At the GGA-PBEsol level, LiNbOsSn (space group F-43m) shows an energy of formation of -0.32 eV per atom. At the HSE06 level, PtCuZn4 (space group C2/m) shows an energy of formation of -0.32 eV per atom. At the r²SCAN level, CrF6Rb (space group R-3) shows an energy of formation of -2.71 eV per atom. According to PET-MAD-S 1.6 (machine-learned potential), MoRuTaV (space group P4mm) has an energy of formation of -0.33 eV per atom.